Task: estimate the RPBE on rescaled r2SCAN geometries result for an isolated 1.3 nm thick (0001) slab of tantalum(III) nitride (TaN) (P-6m2) (9-layer slab, Ta-terminated on both sides) (remark: this method missed its lab check on elements' work functions).
Answer: work function 4.95 eV

Task: estimate the PBEsol ΔSCF on r2SCAN+rVV10 geometries result for a C atom (bonded to H and 2 C; one of 3 alike) of intact adsorbed benzene on Ru(0001) (clean surface) (adsorption density 0.99 nm⁻²) (remark: its lab check passed, but had no case like this).
Answer: C 1s XPS peak position on a Fermi-referenced binding-energy scale calibrated with one measured line 284.60 eV

Task: estimate the scalar-relativistic r2SCAN result for an isolated pair of neutral Al and Sr atoms (lowest electronic state found).
Answer: HOMO level at 1.1 Å separation -2.89 eV, HOMO level at 1.2 Å separation -2.68 eV, HOMO level at 1.3 Å separation -2.70 eV, HOMO level at 1.4 Å separation -2.72 eV, HOMO level at 1.5 Å separation -2.72 eV and HOMO level at 1.6 Å separation -2.67 eV

Q: What does transition-state theory on rev-vdW-DF2//r2SCAN+rVV10 give for the reaction [C4H10O3P]* + Mo(cht)(CO)3 → [C4H10O3P]Mo(cht)(CO)2* + CO (Mo(cht)(CO)3 = tricarbonyl(cycloheptatriene)molybdenum) at a full inhibitor layer of butylphosphonic acid (bound by BuPO3H2 → PC4H10O3* + ½ H2; 5.9 per nm²) on bare Mo(110) slab (surface cell area 1.54 nm², p = 10 Pa) (remark: not checked against measurements; from a constrained structure, not a true saddle; with estimated vibrations)?
A: The base-10 logarithm of the unimolecular rate constant from the adsorbed state in s⁻¹ at 250 °C is -59.1.

Task: estimate the HISS result for one N atom replacing one O atom in amorphous In-Ga oxide (In:Ga atomic ratio 1:1) (in place of an O atom that had two Ga neighbors at 1.84 and 1.86 Å and one In neighbor at 2.08 Å) (remark: a learned potential made the glass; not checked against measurements, and a related check on crystals missed; a single hole may be bound too weakly; one site in one model).
Answer: transition level ε(+1/0) measured down from the CBM 1.02 eV, transition level ε(0/−1) measured down from the CBM 0.68 eV, transition level ε(+1/0) measured from the VBM 2.60 eV and transition level ε(0/−1) measured from the VBM 2.93 eV

Q: What does LAK on r2SCAN geometries give for a Zn atom (bonded to 4 O at 1.96 to 2.06 Å) in non-crystalline In–Ga–Zn oxide with [In]:[Ga]:[Zn] = 2:1:1 (quenched, defect-free, sample ID 5) (remark: such values missed their lab check; a learned potential made the glass)?
A: The ⁶⁷Zn quadrupole coupling C_Q (eQV_zz/h) is -12.6 MHz.

Task: estimate the transition-state theory on r2SCAN+rVV10 result for the reaction [C4H9S]* + Ru(EtCp)2 → EtCp* + [C4H9S]Ru(EtCp) (Ru(EtCp)2 = bis(ethylcyclopentadienyl)ruthenium) at a full inhibitor layer of butanethiol (bound by BuSH → C4H9S* + ½ H2; 6.1 per nm²) on bare Cu(111) slab (surface cell area 1.48 nm², p = 10 Pa) (remark: not checked against measurements; a surface atom is drawn up, over an unknown barrier; an inhibitor lifts off the surface, over an unknown barrier; from a constrained structure, not a true saddle; includes a rearrangement of the surface; the top may be a constrained point on the way into the layer; with estimated vibrations).
Answer: log10 of the pre-exponential factor for the reaction from the adsorbed state in s⁻¹ at 250 °C 13.9 and base-10 logarithm of the unimolecular rate constant from the adsorbed state in s⁻¹ at 250 °C -28.8

Q: What does HSE06 give for the point defect Cᵢ in zinc-blende gallium monoarsenide (charge +1, spin 1/2, about C2v symmetry, nucleus: Ga with 4 As at 2.44 to 2.45 Å, 6.21 Å from the atom with the most spin, mean of 2 alike)?
A: The ∫(ρ↑ − ρ↓) dV over the atom's Voronoi cell is 0.001 electrons, the net s-electron spin within the atom's projector augmented-wave sphere is 0.001 electrons and the net p-electron spin within the atom's projector augmented-wave sphere is 0.001 electrons.

Q: What does r2SCAN ΔSCF on r2SCAN+rVV10 geometries give for a surface Si atom (bonded to H and 3 Si; 0.3 Å below the adsorbate-free surface's top heavy atom) beside reacted H2Se (split into HSe (on Si) and H (on Si)) on bare Si(100), with buckled dimers (p(2×2)) (coverage 0.85 per nm²) (remark: its lab check passed, but had no case like this; other products may be lower)?
A: The Si 2p3/2 XPS binding energy referred to the vacuum level of the surface before adsorption and calibrated to a single measured peak is 104.60 eV, the XPS chemical shift of Si 2p3/2 from the substrate component is 0.36 eV, the Si 2p3/2 core-level shift excluding final-state screening, relative to the same line of the substrate is 0.16 eV and the screening component of the substrate-referenced silicon 2p3/2 binding-energy shift is 0.20 eV.

Task: estimate the binary-encounter-Bethe (BEB) theory on Hartree-Fock orbitals with an ωB97M-V threshold result for gaseous CoF2 (name: cobalt difluoride) (remark: not checked against measurements; Hartree-Fock's electronic state may differ from DFT's).
Answer: total electron ionization cross section at 12 eV 0.0157 Å², total electron ionization cross section at 15 eV 0.114 Å², total electron ionization cross section at 20 eV 0.755 Å², total electron ionization cross section at 30 eV 2.19 Å², total electron ionization cross section at 50 eV 3.78 Å² and total electron ionization cross section at 70 eV 4.50 Å²

Q: What does transition-state theory with Eckart tunneling on PW6B95-D3(BJ)//ωB97X-D3(BJ) give for the gas-phase ligand exchange Ru(C2H5)Cp(CO)2 + AlCl3 → RuCpCl(CO)2 + Al(C2H5)Cl2 (remark: not checked against measurements)?
A: The log10 rate constant (cm3 molecule-1 s-1, 100 °C, high-P limit) is -19.3, the log10 rate constant (cm3 molecule-1 s-1, 200 °C, high-P limit) is -18.5, the log10 rate constant (cm3 molecule-1 s-1, 300 °C, high-P limit) is -17.9 and the log10 rate constant (cm3 molecule-1 s-1, 400 °C, high-P limit) is -17.5.

Task: estimate the HSE06 result for V_O with added N near the a-Al₂O₃/a-InGaZnO₄ interface (1.2 Å into the a-Al₂O₃ from interface 1) (remark: one site in one model; this method missed its lab check).
Answer: isotropic HFCC (14N) of the atom with the largest spin population, charge state +4 31.8 MHz

Task: estimate the r²SCAN result for the Ni adatom on Al/Ni-terminated D513 Ni2Al3(11-20) (surface reconstruction not considered) (remark: not checked against measurements; uses lower magnetic states in which it wasn't relaxed; this ideal face wouldn't be stable in equilibrium).
Answer: Vineyard attempt frequency along [001] 17 THz and unstable-mode frequency at the saddle point, [001] hop (magnitude) 1.9 THz

Q: What does PBEsol ΔSCF on r2SCAN+rVV10 geometries give for a Hf atom (in Cl3Hf; bonded to 3 Cl, and to 3 N of the surface) of the adsorbed product of the step N-H* + HfCl4 → N-HfCl3* + HCl on amorphous Si3N4 with 4.3 NH2 and 4.3 NH per nm² (coverage 0.86 per nm²) (remark: its lab check passed, but had no case like this; one small patch, and a learned potential made the glass; the surface is metastable, as it has a lower form; its calibration, in a metal, may not carry over; the product may have lower forms; less sure, as electrons probably drifted into a level that the hole pulls down; less sure for a transition metal in a compound)?
A: The Hf 4f7/2 XPS binding energy referred to the vacuum level of the surface before adsorption and calibrated to a single measured peak is 20.42 eV.

Q: What does ωB97M-V/SMD//B3LYP-D4 with 12 explicit outer waters plus a DLPNO-CCSD(T) correction found without them give for the aqueous equilibrium [Si(OH)4] + C6H6O3 ⇌ [Si(C6H5O3)(OH)3] + H2O (ligand, in any protonation state: maltolate) (remark: not checked against measurements, and ωB97M-V/SMD's mean absolute error on binding constants is 1.8 log units)?
A: The decimal logarithm of the equilibrium constant K at 25 °C is -2.1.

Task: estimate the r2SCAN + Boltzmann transport with a constant relaxation time result for dibarium nitride (Ba₂N) (R-3m) (crystal structure from r2SCAN) (remark: this method missed its lab check on Hall coefficients for a constant mean free path; without dispersion, so weakly bound layers or chains may lie too far apart; so anisotropic that a polycrystal's value can lie far from the mean).
Answer: ordinary Hall coefficient for B ∥ a and ω_cτ ≪ 1 at 295 K (R_H < 0 for electrons) -11.7 ×10⁻¹⁰ m³/C, ordinary weak-field Hall coefficient at 295 K with the field along the c axis (negative for electron-like carriers) -5.86 ×10⁻¹⁰ m³/C and directional mean of the ordinary Hall coefficient for ω_cτ ≪ 1 at 295 K (R_H < 0 for electrons) -9.72 ×10⁻¹⁰ m³/C

Q: What does PBE0-D3(BJ)//ωB97X-D3(BJ) give for the gas-phase silylation reaction AlH(CH₃)₂ + SiH₄ → Al(SiH₃)(CH₃)₂ + H₂ (remark: not checked against measurements)?
A: The reaction enthalpy ΔH_r (298 K) is 1.2 kJ/mol.

Task: estimate the r2SCAN-D4//ωB97X-D3(BJ) result for the reaction Pb(OH)₄(g) + e⁻ → Pb(OH)₃⁺(g) + OH(g) + 2e⁻ (remark: not checked against measurements).
Answer: thermochemical reaction threshold ΔE(0 K) 11.07 eV

Task: estimate the r²SCAN result for an isolated 1.12 nm thick (112) slab of tantalum monoarsenide (TaAs) (I4₁md) (10 atomic layers thick, different top and bottom surfaces, topmost layer Ta, current flow along [1-10] at 300 K, from projections on atom-centered spheres) (remark: magnetic here, unlike the bulk, perhaps spuriously; functionals differ widely on its moments; very sensitive to the Fermi level).
Answer: fraction of the ballistic conductance carried by layer 1 from the top (Ta) 30.9 %, fraction of the ballistic conductance carried by layer 2 from the top (As) 2.7 %, fraction of the ballistic conductance carried by layer 3 from the top (Ta) 12.7 %, fraction of the ballistic conductance carried by layer 4 from the top (As) 2.0 %, fraction of the ballistic conductance carried by layer 5 from the top (Ta) 10.0 % and fraction of the ballistic conductance carried by layer 6 from the top (As) 1.9 %

Task: estimate the HSE06 ΔSCF on r2SCAN+rVV10 geometries result for a C atom (bonded to 3 H and O; one of 4 alike) of intact adsorbed Hf(OMe)4 on a-SiO₂ with OH coverage of 4.1 nm⁻² (adsorption density 0.69 nm⁻²) (remark: not checked against measurements; one small patch, and a learned potential made the glass; the surface is metastable, as it has a lower form).
Answer: C 1s core-level shift vs. C bonded to 3 H and O in gaseous hafnium tetramethoxide -0.31 eV

Task: estimate the one-shot HSE06 on r2SCAN+rVV10 orbitals and geometries result for an isolated slab of 7 cation layers cleaved from bulk Fm-3m fluorite CeO₂ parallel to (100) (adsorbate-free) (remark: not checked against measurements; one-shot gaps come out too wide in this compound; the k-mesh can miss a band edge).
Answer: mean electron affinity χ of the two faces, referenced to the bulk conduction band minimum 3.68 eV

Task: estimate the transition-state theory on r2SCAN+rVV10 (no better than guessing on published processes) result for the initial uptake of RuO4 with no inhibitor on bare Ru(0001) surface relative to amorphous TiO₂ with 4.1 OH nm⁻² (precursor pressure at the surface 10 Pa) (remark: this method missed its lab check on sticking probabilities; first steps on ideal surfaces, not a film's selectivity; one patch of a glass that a learned potential made; the limits are for a further step that takes 1 s or no time; this approach missed its lab check on selectivity; uptake on Ru(0001) may be too high).
Answer: lower limit of log10 r_uptake(Ru(0001)) − log10 r_uptake(TiO₂) at 150 °C 11.1, lower limit of log10 r_uptake(Ru(0001)) − log10 r_uptake(TiO₂) at 250 °C 9.9, lower limit of log10 r_uptake(Ru(0001)) − log10 r_uptake(TiO₂) at 350 °C 9.1, maximum log10 ratio of uptake rates, Ru(0001) over TiO₂, at 150 °C (upper bound) 19.6, maximum log10 ratio of uptake rates, Ru(0001) over TiO₂, at 250 °C (upper bound) 19.3 and maximum log10 ratio of uptake rates, Ru(0001) over TiO₂, at 350 °C (upper bound) 19.0

Task: estimate the r²SCAN result for an O atom (bonded to 3 In; 1.74 Å from the defect) at interstitial H (charge +1; as a hydroxyl; nearest metals Zn at 2.4 Å, In at 2.5 Å, In at 2.8 Å, In at 3.0 Å and In at 3.1 Å) in non-crystalline In–Ga–Zn oxide with [In]:[Ga]:[Zn] = 5:1:3 (remark: not checked against measurements; a learned potential made the glass; without the cell's charged background, about 0.2 eV higher per unit of positive charge; with the core hole its sign may differ).
Answer: O 1s binding energy shift without final-state effects, relative to the O average in the defect-free film -0.24 eV and initial-state O 1s core-level binding energy shift relative to the same atom in the defect-free structure 0.29 eV

Q: What does rev-vdW-DF2 give for Ga-substitutional Ge in freestanding ML GaS (remark: such values missed their lab check)?
A: The transition level ε(+1/0) measured from the VBM is 1.50 eV, the transition level ε(+1/0) measured down from the CBM is 0.93 eV, the vacuum-aligned ε(+1/0) is -4.94 eV, the transition level ε(0/−1) measured from the VBM is 2.05 eV, the transition level ε(0/−1) measured down from the CBM is 0.38 eV and the vacuum-aligned ε(0/-1) is -4.40 eV.

Q: What does r2SCAN+rVV10 give for a rearranged form of amorphous HfO2 with F, after adsorbing 5.0 HF per nm² (1.20 nm² cell) (remark: a rebuilt layer, which a real surface needn't reach; one patch of a glass that a learned potential made)?
A: The mean net atomic charge (Bader) of added H with 1 O neighbours is 0.65 e and the mean H-O bond distance for added H coordinated to 1 O is 0.978 Å.

Task: estimate the r2SCAN+rVV10 result for one W atom on free-standing graphene with a six-atom hole (one ring) (where it lands) (remark: this method missed its lab check).
Answer: distance from the sheet's mid-plane 0.00 Å

Task: estimate the ωB97M-V/SMD//B3LYP-D4 result for the third transition state in the aqueous oxidation of the Si-Ge bond of SiH2(OH)-Ge(SiH3)3 (a cluster model of SiGe) by H2O2 (3 further explicit waters, etchant at 1 mol/L, multistep oxidation; at this point: Ge-O forms, Si-Ge breaks, O-O breaks and 2 H transfers).
Answer: bond order (Wiberg) of the Si–Ge linkage to the departing fragment 0.60, IAO-derived charge of the silicon center 1.07 e and partial charge on the leaving germanium from intrinsic atomic orbital analysis -0.31 e

Q: What does LDA give for wurtzite ZnO with Mg on 33.3% of the cation sites ((0001) film at +2% biaxial strain, one quasi-random Zn32Mg16O48 cell, single domain) (remark: not checked against measurements)?
A: The e33 is 1.88 C m⁻², the e31 is -0.59 C m⁻², the e15 is -0.41 C m⁻² and the effective e31 of a clamped film is -1.92 C m⁻².

Q: What does HSE06 give for H_ad–Mo_W complex, free-standing 2H-phase WSe₂ single layer (remark: the same atoms are lower as another defect; such sites, shapes and spins missed their lab check)?
A: The N_↑ − N_↓ (q = +1) is 0.0 μ_B, the d(Mo–H) to the nearest neighbour at q = +1 is 1.76 Å, the Bader charge of the Mo atom in charge state +1 is 0.98 e, the d(H–Mo) to the nearest neighbour at q = +1 is 1.76 Å, the Bader charge of the H atom in charge state +1 is -0.05 e and the N_↑ − N_↓ (q = 0) is 1 μ_B.

Q: What does r²SCAN give for Cu on Al's site in B2 NiAl (Pm-3m) (remark: not checked against measurements)?
A: The V_rel is -1.9 Å^3, the biaxial strain coefficient of the formation energy, (001) plane, tensile strain positive is 15 meV/% and the dE_f/dε (uniaxial stress ∥ [100], tensile ε > 0) is 5 meV/%.

Q: What does DLPNO-CCSD(T)/CBS//B3LYP-D4 plus ωB97M-V/SMD solvation with no outer waters give for the conversion of [TaF₃(OH)₂(H₂O)] to [TaF₄(OH)(H₂O)] in water with uptake of HF and release of H₂O (remark: not checked against measurements, and ωB97M-V/SMD's mean absolute error on binding constants is 8.1 log units)?
A: The decimal logarithm of the equilibrium constant K at 25 °C is 8.4.

Task: estimate the PBEsol result for the (-112) interface between twin-related β-Ga₂O₃ domains (remark: from thin grains and few k-points, so it can be tenths of an eV off; the two grains' band edges are offset, which narrows the gap).
Answer: highest occupied level vs. bulk VBM -0.04 eV and lowest empty level relative to the bulk CBM 0.10 eV